Compound & Symmetry & System & Method & Remark & Result \\
\hline
the aqueous equilibrium [Ru(H2O)6]³⁺ + C4H13N3 ⇌ [Ru(C4H13N3)(H2O)3]³⁺ + 3 H2O & - & ligand, in any protonation state: diethylenetriamine & LC-ωPBE-D3(BJ)/SMD//B3LYP-D4 with no outer waters & the same calculation in ωB97M-V/SMD missed its lab check; the method's mean absolute error on like measurements is 8.8 log units & log₁₀ K_bind (25 °C) 46.9 \\
Mo (molybdenum) & Im-3m & suspended (111)-oriented film, 0.46 nm in thickness,, 5 ML, T = 300 K, I ∥ [10-1] & PBEsol + non-self-consistent spin-orbit coupling on rescaled r²SCAN geometries & not checked against measurements; very sensitive to the Fermi level & ballistic Landauer conductance per unit width at μ − EF = -0.2 eV 4.24 G₀/nm; ballistic Landauer conductance per unit width at μ − EF = -0.1 eV 4.90 G₀/nm; ballistic Landauer conductance per unit width at μ − EF = +0.1 eV 0.957 G₀/nm; ballistic Landauer conductance per unit width at μ − EF = +0.2 eV 1.25 G₀/nm \\
diamond cubic Si & Fd-3m & S on Si's site next to interstitial H, charge +1, C3v symmetry, local vibrational mode: the 2nd highest of 2, a bend or wag of H across its bond to Si, 2-fold degenerate & RPBE at r²SCAN's lattice & - & harmonic mode frequency ω (64-site supercell, Brillouin zone sampled at one point) 754 cm^-1 \\
an adlayer of atomic H on Si/Ti-terminated C54-TiSi2(131) (axes a < b < c) & - & 1.11 nm² cell & r²SCAN+rVV10//rev-vdW-DF2 & not checked against measurements & average formation energy per adsorbate at a coverage of 16.3 nm⁻², relative to gas-phase H2 -0.22 eV \\
diamond-cubic germanium & - & substitutional Gd & r²SCAN with HSE06 band edges & a charge may not be stable; a further charge may be stable; this method missed its lab check & highest stable charge q 1 e; minimum stable charge state -1 e \\
Si-site-doped SiGe (F-43m) with 2.2×10²⁰ Ga atoms per cm³ (0.926% of that sublattice) & - & neutral dopants arranged periodically in an ordered alloy, fixed undoped r2SCAN cell, without spin-orbit interaction & TASK on r²SCAN geometries & not checked against measurements & theoretical forbidden energy gap of the dopant-free host 1.106 eV \\
ordered PbZr0.5Ti0.5O3 & R3m & Zn interstitial, chemical potentials referenced to the elemental phases & HSE & a lower state may be missing; not checked against measurements & formation energy with the Fermi level at midgap 0.74 eV; preferred defect charge q with the electron chemical potential at mid-gap 2 e; charge-state +2 formation energy (EF at the VB maximum) -3.19 eV; charge-state +1 formation energy (EF at the VB maximum) -0.04 eV; charge-state 0 formation energy (EF at the VB maximum) 3.70 eV \\
low-density amorphous InGaZnO4 (5.53 g/cm³) & - & Ga atom (bonded to 5 O at 1.86 to 2.13 Å), defect-free, melt-quenched sample 3 & HSE06 on r²SCAN geometries & such values missed their lab check; a learned potential made the glass & gallium-71 quadrupolar coupling C_Q 16.3 MHz \\